r2SCAN predicts that the Si vacancy on Si-terminated CuAl2-type Ta2Si(211) (top atoms shifted to the lowest form found in the cut's own cell) (remark: not checked against measurements; this form of the face wouldn't be stable in equilibrium) has an attempt frequency ν0 (Vineyard) along [1̄11] of 15 THz and an abs(ν‡), imaginary mode at the transition state, along [1̄11] of 3.9 THz.
r2SCAN gives the Al vacancy on Al/Sc-terminated C15 Al2Sc(110) (ideal surface with the energetically preferred termination) (remark: not checked against measurements; its lowest form is Al vacancy plus Al on Sc's site plus Sc on Al's site; uses lower magnetic states in which it wasn't relaxed; this ideal face wouldn't be stable in equilibrium) an attempt frequency ν0 (Vineyard) along [1̄10] of 4.7 THz and an abs(ν‡), imaginary mode at the transition state, along [1̄10] of 3.8 THz.
r2SCAN gives the Al adatom on Al/Sc-terminated L12 Al3Sc(111) (ideal cut) (remark: not checked against measurements) a Vineyard prefactor of 5.1 THz and a magnitude of the imaginary frequency at the saddle point of 2.3 THz.
r2SCAN predicts that the Al adatom on Al/Lu-terminated L12 Al3Lu(100) (ideal cut, lowest-energy termination) (remark: not checked against measurements) has a Vineyard prefactor of 0.51 THz and a magnitude of the imaginary frequency at the saddle point of 1.4 THz.
r2SCAN gives the ruthenium monovacancy on the mixed ruthenium–silicon termination of CsCl-type RuSi(211) (non-reconstructed surface) (remark: not checked against measurements; a lower path may exist; may include the magnetism of the slab's underside; uses lower magnetic states in which it wasn't relaxed; this ideal face wouldn't be stable in equilibrium; an unusually large prefactor, for which the harmonic approximation is untested) an effective attempt frequency ν* (Vineyard) for migration across [011̄] of 2700 THz.
r2SCAN gives the Al vacancy on Al-terminated D019 Al3Y(10-11) (ideal cut, lowest-energy termination) (remark: not checked against measurements; uses lower magnetic states in which it wasn't relaxed; this ideal face wouldn't be stable in equilibrium) an effective attempt frequency ν* (Vineyard) for migration across [010] of 14 THz and a TS imaginary frequency, magnitude, across [010] of 2.2 THz.
r2SCAN gives an isolated Si adatom on I4/mmm-phase Pt₂Si(101) with Pt surface termination (ideal surface with the energetically preferred termination) (remark: not checked against measurements; this ideal face wouldn't be stable in equilibrium) an effective attempt frequency ν* (Vineyard) for migration across [010] of 3.4 THz and a TS imaginary frequency, magnitude, across [010] of 2.3 THz.
r2SCAN predicts that an extra Pd atom adsorbed on the terminating Pd/Si layer of Fe₂P-type Pd₂Si(112̄1) (top atoms rearranged into the most stable geometry found in the bulk-terminated surface cell) (remark: not checked against measurements; the vibrations may not be converged with the k-points; the crystal distorts easily, so it may depend on the cell; may be far off, as the crystal is nearly unstable; the path runs obliquely to this direction) has an effective attempt frequency ν* (Vineyard) for migration across [112̄] of 18 THz.